Simulation summary

With ωB97M(2)//PBE0-D3(BJ), we obtain for the gas-phase reaction Mo(MeCp)(CO)2(NO) + H2 → MoH(CO)2(NO) + MeCpH (remark: not checked against measurements; the saddle lies below the separated products; oxidative addition wasn't searched) an activation enthalpy at 298 K (one step, from separated reactants) of 247.0 kJ/mol.